DFT results

According to r2SCAN, MgSc2ZrO (#123) has a DOS within ~0.4 eV of EF of 0.616 states/eV per atom.

At the SCAN+rVV10 level, Hf2SnS6 (#164) (1 GPa) shows a calculated Eg^dir of 1.997 eV.

At the PBEsol level, GaAl7As8 (P3m1) shows a calculated Eg^dir of 1.190 eV.

At the PBEsol level, GaAl2As2Sb (#44) (+3.6% (010) biaxial strain) shows a minimum optical phonon frequency ω_min at the Γ point (imaginary modes negative) of 70.17 cm⁻¹, a lattice thermal conductivity (κxx + κyy + κzz)/3 at room temperature of 22.83 W/mK and an average lattice thermal conductivity of the isotopically pure crystal at room temperature of 23.14 W/mK.

According to MACE-MPA-0 (machine-learned potential), SrCd2O3 (#71) has a minimum optical phonon frequency ω_min at the Γ point (imaginary modes negative) of -122.5 cm⁻¹.

According to r2SCAN, Ge2Si3C2 (#160) (6 GPa) has a DOS within ~0.4 eV of EF of 0.140 states/eV per atom.

According to PBEsol, Sc2RuAl (Fm-3m) has a room-temperature resistivity of 19.8 μΩ cm.

At the optB88-vdW level, KAgPbF6 (#149) shows a volume per atom of 18.7 Å³/atom.